ReFePd in No. 156 by WC (remark: not the ground state; doubtful) => cell volume per atom 13.3 A^3/atom
W2IrCo in P4/mmm by BEEF-vdW => cell volume per atom 14.3 A^3/atom